First-principles data

We ran r2SCAN with HSE06 band edges on Se_S in Au3SbS3 in R3c (Δμ at the growth limit of lowest defect ΔH_f) and found that its formation energy with Fermi level in mid gap is 0.06 eV.
When the (110) surface of Cr in Pm-3n (ending in half a plane of Cr over Cr) is calculated with r²SCAN, the mean surface energy is 3.88 J/m² and the mean tensile surface stress averaged over directions is 2.1 N/m. In experiments on Cr (bcc, Im-3m), the mean surface energy is 2.2 J/m².
When Ni2Te in P-3m1 is calculated with r2SCAN+rVV10, the exfoliation energy is 28.3 meV/Å², the exfoliation energy is 65 meV/atom, the layer states at Fermi level is 0.56 per eV per atom, the layer work function is 4.26 eV and the layer thickness between outermost nuclei is 4.28 Å.
We ran r2SCAN+U on the (10-12) surface of CoTiWO6 in P-31c (ending in 2 O over 2 O and TiW) and found that its moment within spheres of topmost atoms (Co) is 2.58 μB.
We ran r²SCAN on scheelite-type lutetium vanadate in I41/a and found that its energy above hull is 21 meV/atom, its cohesive energy is 6.62 eV/atom and its density is 7.09 g/cm³. In experiments on LuVO4 (zircon-type, I41/amd), the density is 6.266 g/cm³ (single crystal, 296 K, X-ray density, single-crystal X-ray diffraction).
When V_Zn in Ba2ZnN2 in I4/mmm is calculated with HSE (remark: further charges may be stable), the transition level above valence band (+3/+2) is 0.48 eV and the transition level below conduction band (+3/+2) is 0.80 eV.
When a (0 1 0)-oriented La3Cu2Al3 surface in Cmcm (terminated by La over 2 La) is calculated with r²SCAN, the surface energy is 0.76 J/m².
When Li_Zn in Cd2ZnSe3 in Imm2 (Δμ at the growth limit of lowest defect ΔH_f) is calculated with r2SCAN+rVV10 with HSE06 band edges (remark: further charges may be stable), the formation energy with Fermi level at valence band top (charge +1) is 1.39 eV, the formation energy with Fermi level at valence band top (charge 0) is 1.01 eV and the formation energy with Fermi level at valence band top (charge -1) is 1.12 eV.
We ran r2SCAN with HSE06 band edges on Ce_La in La3AgSiS7 in P63 and found that its zero phonon line (electron capture at charge +1) is 2.00 eV, its relaxation energy (electron capture at charge +1) is 0.35 eV, its mean phonon energy (electron capture at charge +1) is 30 meV, its lower bound on the Huang Rhys factor (electron capture at charge +1) is 11.6, its classical barrier to nonradiative capture (electron capture at charge +1) is 1.94 eV and its emission peak if radiative (electron capture at charge +1) is 1.65 eV.
We ran r2SCAN+rVV10 with HSE06 band edges on Li on Mg's site in Mg2Al2S5 in P-3m1 and found that its transition level above valence band (0/-1) is 0.68 eV and its transition level below conduction band (0/-1) is 2.26 eV.
When V_O in magnesium orthogermanate in Imma (atomic position 8i: 0.22, 0.25, 0.0) is calculated with r2SCAN with HSE06 band edges, the unpaired electrons (charge +2) is 0.00, the unpaired electrons (charge +1) is 1 and the unpaired electrons (charge 0) is 0.00.
When V_O in sapphire (aluminium oxide) is calculated with HSE, the transition level above valence band (+2/+1) is 3.46 eV, the transition level below conduction band (+2/+1) is 4.64 eV, the transition level above valence band (+1/0) is 4.05 eV, the transition level below conduction band (+1/0) is 4.05 eV, the transition level above valence band (0/-2) is 7.89 eV and the transition level below conduction band (0/-2) is 0.22 eV.